HSE06 run on monoclinic hafnia, pair made of Ca at the Hf position and N at the O position (Ca(Hf)–N(O)), charge +2, spin 1/2, on the O site with 3 Hf at a mean 2.08 Å, about C1 symmetry, nucleus: Ca with 6 O at 2.11 to 2.32 Å and 1 N at 2.49 Å, part of the defect, 2.49 Å from the atom with the most spin (remark: the isotropic part lacks core polarization) finished: isotropic ⁴³Ca hyperfine coupling a = -1.31 MHz, axial ⁴³Ca hyperfine coupling b (A∥ = a + 2b) = -0.32 MHz
r2SCAN on HSE06 geometries run on β-gallium(III) oxide, Ca at the Ga position (Ca(Ga)), charge +1, spin 1, on the Ga site with 6 O at a mean 2.00 Å, about C1 symmetry, nucleus: Ca with 6 O at 2.16 to 2.31 Å, part of the defect, 2.31 Å from the atom with the most spin (remark: the isotropic part lacks core polarization) finished: isotropic ⁴³Ca hyperfine coupling a = 1.99 MHz, axial ⁴³Ca hyperfine coupling b (A∥ = a + 2b) = -0.26 MHz
HSE06 run on α-Al2O3 [R-3c], Ca on Al's site next to Hf on Al's site, charge +2, spin 1, about C1 symmetry, nucleus: Ca with 6 O at 2.06 to 2.38 Å, part of the defect, 4.13 Å from the atom with the most spin (remark: the isotropic part lacks core polarization) finished: isotropic ⁴³Ca hyperfine coupling a = -12.7 MHz, axial ⁴³Ca hyperfine coupling b (A∥ = a + 2b) = -1.74 MHz
DD-PBE0 on HSE06 geometries run on cubic Y2O3 [Ia-3], Ca on Y's site next to Ca on Y's site, charge -1, spin 1/2, on the Y site with 6 O at a mean 2.28 Å and the Y site with 6 O at a mean 2.28 Å, about C1 symmetry, nucleus: Ca with 6 O at 2.30 to 2.49 Å, part of the defect, 2.49 Å from the atom with the most spin (remark: this charge is never the stable one; the isotropic part lacks core polarization) finished: isotropic ⁴³Ca hyperfine coupling a = 1.44 MHz, axial ⁴³Ca hyperfine coupling b (A∥ = a + 2b) = -0.24 MHz